formula & symmetry & case & theory & result \\
\hline
ZnNiMoO(PO$_4$)$_2$ & Pnma, no. 62 & - & r2SCAN+U & mean atoms-in-molecules (AIM) basin volume for Zn 11.5 Å^3; mean atoms-in-molecules (AIM) basin volume for Ni 9.1 Å^3; mean atoms-in-molecules (AIM) basin volume for Mo 11.0 Å^3; mean atoms-in-molecules (AIM) basin volume for P 2.8 Å^3; mean atoms-in-molecules (AIM) basin volume for O 14.6 Å^3 \\
C$_{14}$H$_{12}$BClN$_2$O$_2$ & C2/m, no. 12 & - & r2SCAN+rVV10 & heat of formation -0.23 eV/atom \\
Pt$_3$BiSbSe$_2$ & C2/m, no. 12 & - & r²SCAN & per-atom electron population of the occupied Sb(5s) states 1.8; centre of gravity of the occupied Sb 5s states with respect to the Fermi energy -9.81 eV; per-atom electron population of the occupied Sb(5p) states 3.0; centre of gravity of the occupied Sb 5p states with respect to the Fermi energy -4.41 eV; per-atom electron population of the occupied Se(4p) states 4.4; centre of gravity of the occupied Se 4p states with respect to the Fermi energy -4.07 eV \\
RbNaSn$_2$Br$_6$ & R3, no. 146 & - & r2SCAN+rVV10 shifted to the HSE06 gap & real part of the refractive index at 589 nm with the electric field perpendicular to c 2.32; RI at 589 nm (along c) 2.34 \\
Na$_3$B$_3$O$_4$(OH)$_4$ & Cc, no. 9 & - & r²SCAN & per-atom electron population of the occupied H(1s) states 0.4; DOS-weighted average of E − E$_{VBM}$ over occupied H 1s states -6.11 eV; per-atom electron population of the occupied B(2p) states 1.1; DOS-weighted average of E − E$_{VBM}$ over occupied B 2p states -4.94 eV; per-atom electron population of the occupied O(2p) states 5.0; DOS-weighted average of E − E$_{VBM}$ over occupied O 2p states -2.75 eV \\
K$_4$Cr$_2$O$_7$ & C2, no. 5 & - & r2SCAN+U & mean net atomic charge of K from Bader analysis 0.87 e; mean net atomic charge of Cr from Bader analysis 2.07 e; mean net atomic charge of O from Bader analysis -1.09 e \\
Ca2IrGe2 & C2/m & - & r²SCAN & DOS(E$_F$) (with SOC) 0.35 per eV per atom \\
LiCr$_2$AsO$_6$ & R3, no. 146 & - & r2SCAN+U & effective density of states in the valence band at 300 K 1.2e+21 per cm³; energy separation to the next valence band of the same spin 0.07 eV; separation of the valence-band edges of the two spin channels 1.46 eV \\
CsSc(SeO$_3$)$_2$ & Pnma, no. 62 & - & r²SCAN & energy separation between the two highest valence bands 0.00 eV \\
Heusler Pd$_2$TiSn & - & 119Sn Mössbauer spectrum & r²SCAN & isomer shift at Sn nuclei (CaSnO$_3$ or SnO$_2$ standard) 1.31 mm/s; electric quadrupole splitting at the tin nucleus 0.00 mm/s \\
Mn$_2$Pt$_6$B & Fm-3m, no. 225 & - & r²SCAN & C$_{abs}$/V of a small sphere in water (400–700 nm) 14 μm²/μm³; C$_{abs}$/V of a small sphere in water (700–1350 nm) 3.9 μm²/μm³ \\
Ca8RhZn2 & C2/m & - & r²SCAN & bandwidth of hyperbolic dispersion 0.00 eV; average interband ε₂ between 800 and 2500 nm 30 \\